DFT results

When the reaction [CO2]H* + RuO4 → [CO2]ORuO2(OH)* at a full inhibitor layer of HCOOH (bound by HCOOH + NH2* → CHO2* + NH3; 4.3 per nm²), less one molecule per cell, on amorphous Si₃N₄ with 4.3×10¹⁴ cm⁻² NH₂ and 4.3×10¹⁴ cm⁻² NH (1.16 nm² cell) is calculated with r²SCAN+rVV10 (remark: one patch of a glass that a learned potential made; the slab has a lower form), the reacting H-O distance at the transition state is 1.24 Å, the reacting C-O distance at the transition state is 2.18 Å and the reacting C-H distance at the transition state is 1.32 Å.
When the reaction O-H* + Ru(acac)3 → O-Ru(acac)2* + Hacac (Ru(acac)3 = tris(acetylacetonato)ruthenium) at a full inhibitor layer of bis(dimethylamino)dimethylsilane (bound by SiMe2(NMe2)2 + H* → SiC4H12N* + C2H7N; 2.1 per nm²) on amorphous SiO₂ surface with an OH density of 4.1 nm⁻² (1.45 nm² cell) is calculated with r²SCAN+rVV10 (remark: one patch of a glass that a learned potential made; the slab has a lower form), the shorter reacting H-O distance at the transition state is 1.17 Å, the TS H···O distance, longer reacting contact is 1.22 Å, the reacting ruthenium–oxygen distance at the transition state, shortest of 3 is 2.05 Å and the transition-state Ru···O separation, maximum of 3 reacting pairs is 3.31 Å.
When the reaction Ru(EtCp)2 → C14H17Ru* + H* (by C-H scission; Ru(EtCp)2 = bis(ethylcyclopentadienyl)ruthenium) at a full inhibitor layer of acetic acid (bound by AcOH + OH* → C2H3O2* + H2O; 5.7 per nm²) on wurtzite-structure (B4) CoO(0001) with 5.7 bridging OH per nm², standing in for the native oxide of cobalt (1.40 nm² cell) is calculated with r²SCAN+rVV10, the reacting H-O distance at the transition state is 1.18 Å, the reacting C-Co distance at the transition state is 2.06 Å, the reacting C-H distance at the transition state is 1.57 Å and the reacting O-Co distance at the transition state is 2.89 Å.
We ran r²SCAN+rVV10 on the reaction [C4H9O3P]H* + Hf(OtBu)4 → [C4H9O3P]Hf(OtBu)3* + tBuOH (Hf(OtBu)4 = tetrakis(tert-butoxo)hafnium) at a full inhibitor layer of butylphosphonic acid (bound by BuPO3H2 → PC4H10O3* + ½ H2; 5.4 per nm²), less one molecule per cell, on clean Cu(111) (1.48 nm² cell) (remark: an unconfirmed saddle; the reference layer relaxed to a lower form) and found that its shorter reacting H-O distance at the transition state is 1.03 Å, its TS H···O distance, longer reacting contact is 1.50 Å, its shorter reacting Hf-O distance at the transition state is 2.16 Å and its TS Hf···O distance, longer reacting contact is 2.83 Å.
We ran r²SCAN+rVV10 on the reaction Ru(EtCp)2 → C14H17Ru* + H* (by C-H scission; Ru(EtCp)2 = bis(ethylcyclopentadienyl)ruthenium) at a full inhibitor layer of acetic acid (bound by AcOH + OH* → C2H3O2* + H2O; 5.6 per nm²) on Cu₂O(100) surface bearing 5.6 bridging OH groups per nm², representing the native oxide of copper (1.43 nm² cell) (remark: other bonds change too) and found that its reacting H-O distance at the transition state is 1.17 Å, its reacting C-Cu distance at the transition state is 2.11 Å and its reacting C-H distance at the transition state is 1.51 Å.
When the reaction O-H* + AlMe2(OiPr) → O-AlMe2* + iPrOH (AlMe2(OiPr) = isopropoxodimethylaluminium) at a full inhibitor layer of acetic acid (bound by AcOH + OH* → C2H3O2* + H2O; 5.4 per nm²) on amorphous Al₂O₃ surface with an OH density of 7.2 nm⁻² (1.11 nm² cell) is calculated with r²SCAN+rVV10 (remark: one patch of a glass that a learned potential made; the reference layer relaxed to a lower form; the slab has a lower form), the shorter reacting H-O distance at the transition state is 1.22 Å, the TS H···O distance, longer reacting contact is 1.22 Å, the shorter reacting Al-O distance at the transition state is 1.85 Å and the TS Al···O distance, longer reacting contact is 1.92 Å.
When the reaction O-H* + Hf(OtBu)4 → O-Hf(OtBu)3* + tBuOH (Hf(OtBu)4 = tetrakis(tert-butoxo)hafnium) at a full inhibitor layer of acetic acid (bound by AcOH + OH* → C2H3O2* + H2O; 6.7 per nm²), less one molecule per cell, on amorphous HfO₂ surface with an OH density of 6.7 nm⁻² (1.19 nm² cell) is calculated with r²SCAN+rVV10 (remark: a surface atom is drawn up, over an unknown barrier; an unconfirmed saddle; one patch of a glass that a learned potential made), the shorter reacting H-O distance at the transition state is 0.97 Å, the TS H···O distance, longer reacting contact is 1.95 Å, the shorter reacting Hf-O distance at the transition state is 2.01 Å and the TS Hf···O distance, longer reacting contact is 2.86 Å.